| Compound | System | Functional | Remark | Result |
|---|---|---|---|---|
| one Br atom on free-standing graphene with a single C vacancy whose 3 rim atoms are replaced by N | at the transition state for passing through | r²SCAN+rVV10 | bonds of the sheet break open | frozen-sheet ν̃_harm of the highest guest mode 314 cm-1; 2nd highest harmonic wavenumber of the guest with the sheet frozen 270 cm-1; 3rd highest guest harmonic frequency in the rigid-membrane approximation 115 cm-1 |
| hydroxylated monoclinic HfO2(001), with 7.6 bridging OH per nm², after adding 7.6 HF per nm² | one impact of a neutral 25 eV Ar atom, normal incidence, impact parameters 1.80 Å to H (0.1 Å above the surface) and 0.96 Å to F (0.9 Å below), slab at 0 K, depth measured from the topmost host atom, positive inward | r²SCAN molecular dynamics | the total energy wasn't well conserved; one trajectory, not a mean | kinetic energy (KE) of the substrate atoms at a simulation time of 1.2 fs 0.00 eV; kinetic energy (KE) of the substrate atoms at a simulation time of 7.1 fs 0.00 eV; kinetic energy (KE) of the substrate atoms at a simulation time of 13 fs 0.01 eV; kinetic energy (KE) of the substrate atoms at a simulation time of 19 fs 0.44 eV; kinetic energy (KE) of the substrate atoms at a simulation time of 22.8 fs 2.44 eV; kinetic energy (KE) of the substrate atoms at a simulation time of 27.1 fs 7.43 eV |
| Mo(110) (clean surface) | F atom (in C2H6FSi; bonded to Si, and to Mo of the surface) of reacted SiMe3F (split into C2H6FSi (on Mo) and CH3 (on Mo)), coverage 0.89 × 10¹⁴ cm⁻² | PBEsol ΔSCF on r²SCAN+rVV10 geometries | its lab check passed, but had no case like this; other products may be lower | binding energy of the F 1s photoemission line (zero at the Fermi level, calibrated using one measured line) 685.52 eV |
| GaSb (space group F-43m) doped with 5.5×10²⁰ cm⁻³ Te occupying 3.12% of the Sb sublattice | r2SCAN+rVV10-optimized lattice of the undoped material, ordered uncharged dopants | r2SCAN | not checked against measurements; rough, as the carriers share unlike valleys | computed band gap change due to dopant-induced lattice strain alone -0.049 eV |
| reaction Si3H8* + F* → SiH3SiH2SiH2* + HF* on Si-terminated PtSi(011) (axes b < a < c) precovered with 5.1 F per nm² | surface cell area 1.58 nm² | rev-vdW-DF2 | this method missed its lab check on clean surfaces' barriers | reverse reaction barrier with respect to separately adsorbed products 1.43 eV |
| elementary step HI* → H* + I* on the Si-terminated TaSi2(10-12) surface bearing 6.5 pre-adsorbed I per nm² | surface cell area 1.53 nm² | r²SCAN+rVV10//rev-vdW-DF2 | the same calculation in rev-vdW-DF2 missed its lab check on clean surfaces' barriers; the barrier may be too high, as the path starts above the reactants' lowest state; the layer rearranges into a higher form than its reference, and a lower one may exist; the search may have missed a lower arrangement of the layer | ETS relative to the gas-phase reactant 0.94 eV; ETS(covered) − ETS(clean), both relative to the gas phase 1.24 eV |
| reaction HCOOH* → HCO* + OH* on Ir(211) precovered with 1.6 (MeCp) per nm² | surface cell area 1.82 nm² | harmonic transition-state theory on RPBE//rev-vdW-DF2 | any barrier to entering the layer is left out | log10 γ (reaction probability per gas-phase collision with the surface, no blocking by the layer, 300 °C) -6.8 |
| amorphous LaAlO3 | reaction Al-O + CH3OH → Al-OCH3 + H-O of one molecule with one Al-O bond, at one 1.72 Å bond picked as typical, with the attacked Al bonded to 4 O, and the leaving O to 1 Al and 2 La at angles of 127° and 127° to the bond | rev-vdW-DF2 on r²SCAN+rVV10 geometries | the same calculation in r2SCAN+rVV10 missed its lab check on reaction energies; a learned potential made the glass; other bonds change too; the search is unsure in glasses with a metal; the molecule splits at another bond first; the attacked bond doesn't fully break | reaction energy relative to the gas-phase molecule and the pristine glass (negative = exothermic) 2.15 eV |